[optB88-vdW//rev-vdW-DF2] the reaction HCl* → Cl* + H* on Mo(110) (remark: not checked against measurements): reaction energy relative to isolated adsorbed species, without coadsorbate interactions = -2.47 eV
[r²SCAN+rVV10] Ru(0001) with a terrace O coverage of 1.0 nm⁻², etch step *Ru + *O → RuO(g) (the Ru is an adatom, and takes O from the terrace), 1.01 nm² cell (remark: not checked against measurements; its electronic state is in doubt): E_rxn to the adsorbed product (lowest-energy configuration found) = 0.18 eV
[r²SCAN+rVV10//rev-vdW-DF2] the reaction MoF6* + SiH3* → MoF5* + SiH3F* on Si-terminated Mo3Si(110) (remark: this method puts whole depositions too far uphill): reaction energy relative to isolated adsorbed species, without coadsorbate interactions = -1.41 eV
[optB88-vdW//r²SCAN+rVV10] amorphous TiO2 with 4.1 OH per nm², reaction pyridine → C5H5N(H)* (in which the surface's O-H bond parts, with what it took from the surface in brackets), 1.46 nm² cell (remark: not checked against measurements; one patch of a glass that a learned potential made): ΔE_rxn (separated reactants → adsorbed products) = -1.61 eV
[HSE06-D3(BJ)//r²SCAN+rVV10 with a ωB97M-V cluster correction] amorphous Si3N4 with 4.3 NH2 and 4.3 NH per nm², etch step (*N)SiF3 + H2O(g) → *NH + SiF3(OH)(g) (H2O breaking the last Si-N back bond; once the site has reacted with 2 HF; the site also has a dative bond to *NH2), at the Si that starts bonded to F at 1.61, F at 1.61, F at 1.63, N at 1.73 and N at 2.15 Å, whose 1.73 Å bond breaks, 1.16 nm² cell (remark: not checked against measurements; its edge-sharing tetrahedra may be unusually reactive; one patch of a glass that a learned potential made; one site of one small amorphous model; the surface is metastable, as it has a lower form): overall reaction energy (isolated reactants to isolated products) = -0.06 eV, adsorbed product complex energy with respect to the isolated reactants = -0.77 eV, desorption energy E_des of the volatile product = 0.71 eV
[rev-vdW-DF2] step in which adsorbed NiCl₂ and adsorbed SiH₃ react to give adsorbed NiCl and adsorbed SiH₃Cl on Si-terminated NiSi₂(111) (remark: this method puts whole depositions too far uphill): reaction energy relative to isolated adsorbed species, without coadsorbate interactions = 0.00 eV
[r²SCAN on r²SCAN+rVV10 geometries] amorphous-phase SiO₂, reaction Si-O + NH3 → Si-NH2 + H-O of one molecule with one Si-O bond, at one 1.63 Å bond picked as typical, with the attacked Si bonded to 4 O, and the leaving O to 2 Si at an angle of 126° to the bond (remark: the same calculation in r2SCAN+rVV10 missed its lab check on reaction energies; a learned potential made the glass): energy of reaction from the separated gas molecule and glass, negative when energetically favored = 1.31 eV
[rev-vdW-DF2//r²SCAN+rVV10] AlN(10-10), with one NH2 on each top Al and one H on each top N, etch step *NH + HBr(g) → Br (held as an anion, near the surface but with no covalent bond to it) + *NH-H (HBr splitting its H-Br bond), 0.93 nm² cell (remark: not checked against measurements; other bonds change too): ΔE from the separated reactants to the product = -1.54 eV
[optB88-vdW//rev-vdW-DF2] surface reaction Ta(CH₃)₄Cl_ads + H_ads → Ta(CH₃)₃Cl_ads + CH₄_ads on Al-terminated Al₃Ta(110) (remark: this method puts whole depositions too far uphill): reaction energy relative to isolated adsorbed species, without coadsorbate interactions = -1.34 eV
[rev-vdW-DF2] reaction NbH3(Cp)* → NbH2(Cp)* + H* on Si-terminated NbSi2(10-12) (remark: this method puts whole depositions too far uphill; the surface itself rearranges): reaction energy relative to isolated adsorbed species, without coadsorbate interactions = -0.58 eV
[r²SCAN+rVV10] amorphous HfO₂ surface with an OH density of 6.7 nm⁻², reaction [C2H5S]* + Hf(NMe2)4 → NMe2* + [C2H5S]Hf(NMe2)3 (Hf(NMe2)4 = tetrakis(dimethylamido)hafnium) at a full inhibitor layer of ethanethiol (bound by EtSH + OH* → C2H5S* + H2O; 3.3 per nm²), less one molecule per cell,, 1.19 nm² cell (remark: not checked against measurements; in the adsorbed product the ligand only bridges to the surface; one patch of a glass that a learned potential made): ΔE_rxn (separated reactants → adsorbed products) = -1.03 eV
[r²SCAN+rVV10//rev-vdW-DF2] the reaction Al(CH3)ClI* → AlClI* + CH3* on Al-terminated Al3Ti(110) (remark: this method puts whole depositions too far uphill): reaction energy relative to isolated adsorbed species, without coadsorbate interactions = 0.36 eV
[rev-vdW-DF2] reaction Hf(CH3NCH2)(N(CH3)2)* → Hf(N(CH3)2)* + CH3NCH2* on Hf/N-terminated HfN(100) (remark: this method puts whole depositions too far uphill; the program warned about an electronic state): reaction energy relative to isolated adsorbed species, without coadsorbate interactions = 1.39 eV
[r²SCAN+rVV10//rev-vdW-DF2] the reaction CH3CH2CH3* → CH3CH2CH2* + H* on Cu(111) (remark: not checked against measurements): reaction energy relative to isolated adsorbed species, without coadsorbate interactions = 0.73 eV
[rev-vdW-DF2//r²SCAN+rVV10] otherwise clean Si(001)-2×1 under −1.5% in-plane strain, reaction SiH2Cl* → SiHCl* + H* (decomposition of an adsorbed fragment; the group's H moves to a surface Si atom that is three or more bonds from its site, and its Si atom bonds to a surface Si atom that is two bonds from its site) at the two atoms of one dimer (Si-SiH2Cl and Si-Cl), 2.29 nm² cell (remark: not checked against measurements): E_rxn = -0.76 eV
[optB88-vdW//rev-vdW-DF2] SiH₂CH₃(a) → CH₃(a) + SiH₂(a) on the (110) face of CsCl-prototype RuSi terminated by both Ru and Si (remark: not checked against measurements): reaction energy relative to isolated adsorbed species, without coadsorbate interactions = 0.94 eV
[HSE06-D3(BJ)//r²SCAN+rVV10] H-terminated Si(001)-(2×1) except at the reaction site, reaction AsH2* + H* → AsH* + H2(g) (elimination from an adsorbed fragment; the group's H leaves with the other site's H) at the two atoms of one dimer (Ge-AsH2 and Ge-H), 2.36 nm² cell (remark: not checked against measurements; its electronic state is in doubt; the path's product lies well above the lowest): energy of reaction to the separated products = 1.84 eV, desorption energy of the gas-phase product = 0.05 eV
[rev-vdW-DF2] elementary step *Al(CH₃)₃ + *WCl₆ → *Al(CH₃)₃Cl + *WCl₅ on the W(110) surface (remark: this method puts whole depositions too far uphill; a bond is so stretched that an adsorbate may be little more than its pieces): reaction energy relative to isolated adsorbed species, without coadsorbate interactions = -4.03 eV
[rev-vdW-DF2] the reaction Rh(CH2CHCCH2)* → Rh* + CH2CHCCH2* on Rh(211) (remark: this method puts whole depositions too far uphill): reaction energy relative to isolated adsorbed species, without coadsorbate interactions = 0.23 eV
[rev-vdW-DF2 on r²SCAN+rVV10 geometries] hydrogenated a-SiCN containing 39 atom % H (Si₃₆N₂₂C₂₈H₅₄ supercell), reaction Si-H + HBr → Si-Br + H2 of one molecule with one Si-H bond, at one 1.49 Å bond picked as typical, with the attacked Si bonded to 2 H and 2 C, and the leaving H to 1 Si (remark: the same calculation in r2SCAN+rVV10 missed its lab check on reaction energies; the glass is a bond-switching model): final-state energy relative to the free reactant molecule and pristine glass (by-product in the gas phase, negative if exoergic) = -0.81 eV
[RPBE//rev-vdW-DF2] AlH* -> Al* + H* on Al/Rh-terminated RhAl (110) (remark: this method puts whole depositions too far uphill): reaction energy relative to isolated adsorbed species, without coadsorbate interactions = 0.12 eV
[optB88-vdW//rev-vdW-DF2] surface reaction TiI₄(ads) + H(ads) → TiI₃(ads) + HI(ads) on γ-TiAl(110), Al-terminated (remark: this method puts whole depositions too far uphill; an adsorbed state has a lower form, perhaps behind a barrier): reaction energy relative to isolated adsorbed species, without coadsorbate interactions = 0.41 eV
[rev-vdW-DF2 on r²SCAN+rVV10 geometries] amorphous-phase GeS₂, reaction Ge-S + HF → Ge-F + H-S of one molecule with one Ge-S bond, lowest found in a search over such bonds (remark: the same calculation in r2SCAN+rVV10 missed its lab check on reaction energies; a learned potential made the glass; the attacked bond doesn't fully break): energy of reaction from the separated gas molecule and glass, negative when energetically favored = -0.69 eV
[r²SCAN+rVV10] amorphous Ta2O5 with 4.7 OH per nm², reaction O-H* + MoO2Cl2 → O-MoO2Cl* + HCl at a full inhibitor layer of (dimethylamino)trimethylsilane (bound by SiMe3(NMe2) + H* → SiC3H9* + C2H7N; 3.9 per nm²), 1.27 nm² cell (remark: not checked against measurements; one patch of a glass that a learned potential made; the slab has a lower form): overall reaction energy, separated reactants to separated products = 1.13 eV
[rev-vdW-DF2] elementary step CH₃CH(CH₂)NCHCHNCH(CH₃)CH₃* → CH₃CH(CH₃)NCHCHNC(CH₂)CH₃* + H* on the Ni-terminated (100) surface of δ-Ni₂Si (axes b < a < c) (remark: not checked against measurements): reaction energy relative to isolated adsorbed species, without coadsorbate interactions = -0.37 eV
[optB88-vdW//r²SCAN+rVV10] disordered RuO₂ layer on Ru(0001), with 3.8 OH per nm² (a model of ruthenium's native oxide), reaction [C2H3O2]* + Ru(tmm)(CO)3 → [C2H3O2]Ru(tmm)(CO)2* + CO (Ru(tmm)(CO)3 = tricarbonyl(trimethylenemethane)ruthenium) at a full inhibitor layer of acetic acid (bound by AcOH + OH* → C2H3O2* + H2O; 3.8 per nm²), 1.57 nm² cell (remark: not checked against measurements; its electronic state is in doubt; one patch of a glass that a learned potential made): ΔE_rxn (separated reactants → adsorbed products) = -0.55 eV, overall reaction energy, separated reactants to separated products = 0.71 eV
[RPBE//rev-vdW-DF2] dissociation of SiH₃CH₃* into SiH₂CH₃* and H* on the Si-terminated HfSi(210) surface (lattice parameters b < c < a) (remark: not checked against measurements): reaction energy relative to isolated adsorbed species, without coadsorbate interactions = -0.06 eV
[optB88-vdW//rev-vdW-DF2] the reaction SiIN(CH3)2* → SiN(CH3)2* + I* on Si-terminated tetragonal MoSi2(112) (remark: not checked against measurements): reaction energy relative to isolated adsorbed species, without coadsorbate interactions = -0.09 eV
[RPBE//rev-vdW-DF2] scission of SiClN(CH₃)₂* into SiN(CH₃)₂* and Cl* on the (011) face of IrSi terminated by Si (axes b < a < c) (remark: not checked against measurements): reaction energy relative to isolated adsorbed species, without coadsorbate interactions = 0.37 eV
[r²SCAN+rVV10//rev-vdW-DF2] the reaction Mo(NH3)Br* → Mo(NH2)Br* + H* on Mo/N-terminated β-Mo2N(001) (remark: this method puts whole depositions too far uphill; the program warned about an electronic state): reaction energy relative to isolated adsorbed species, without coadsorbate interactions = -0.96 eV
[rev-vdW-DF2] the reaction cyclo[CH(SiCl2)CHCHCHCH]* → (Cp)* + SiCl2* on Si-terminated C54-TiSi2(111) (remark: not checked against measurements; the surface itself rearranges): reaction energy relative to isolated adsorbed species, without coadsorbate interactions = -0.09 eV
[RPBE//rev-vdW-DF2] elementary step IrH(CO)* + * → IrH* + CO* on Ir(111) (remark: this method puts whole depositions too far uphill): reaction energy relative to isolated adsorbed species, without coadsorbate interactions = 0.27 eV